{"formula": "trigonal Ni2Al3", "sg": "P-3m1", "case": "one He atom captured by the Al monovacancy, lowest-energy Al site, He coordinated by 5 Ni and 3 Al", "xc": "PBEsol on rescaled r2SCAN geometries", "remark": "not checked against measurements; a lower form may have been missed; includes the vacancy's move to another kind of site", "Eb of interstitial He to the vacancy (no ZPE, Eb > 0 for attraction) [eV]": 0.05, "trapping energy of interstitial helium at the vacancy (positive if trapping is favourable, including r2SCAN zero-point energy) [eV]": 0.09}